- SiO2(101) (α-cristobalite, 4.9 single silanols/nm²), band of the O-H stretch of weakly hydrogen-bonded OH bonded to Si (one mode per cell) at the reacting site after the step O-H* + Ir(MeCp)(chd) → O-Ir(chd)* + MeCpH (chd = 1,3-cyclohexadiene), 1.6 nm² cell: GGA-PBEsol (remark: such values missed their lab check in r2SCAN+rVV10; the product may have lower forms) harmonic frequency ω 3624 cm⁻¹